DFT results

[HSE06] RhGaS [Pmn21]: electron band mass = 0.63 m_e
[PBEsol] tetragonal Ti2NiGa [#123]: (ρλ)_avg over directions = 10.26 10⁻¹⁶ Ω m², ρλ perpendicular to the c-axis = 9.449 10⁻¹⁶ Ω m², Voigt-Reuss-Hill Poisson ratio ν_VRH = 0.316, polycrystalline longitudinal elastic wave velocity v_l = 5.847 km s⁻¹, S-wave velocity of the polycrystalline material = 3.034 km s⁻¹, elastic Debye temperature θ_D = 419.5 K
[r2SCAN] Sr2Mn2OTe2F2 [I4/mmm], -1% uniaxial strain along [110]: volume per atom = 20 Å^3/atom
[PBEsol] AgZn2InSe4 [I-42m]: enthalpy of formation = -0.5 eV atom⁻¹